Task: estimate the DFT-PBEsol result for randomly placed Sn atoms on Al sites in nickel monoaluminide (space group Pm3̄m) (defect-to-lattice-site ratio 6.1:100, corresponding to 12% of the aluminum positions).
Answer: shortest distance from Sn to the nearest Sn 2.96 Å, shortest distance from Sn to the nearest Al 2.85 Å, shortest distance from Sn to the nearest Ni 2.51 Å, shortest distance from Al to the nearest Al 2.77 Å, shortest distance from Al to the nearest Ni 2.38 Å and shortest distance from Ni to the nearest Ni 2.70 Å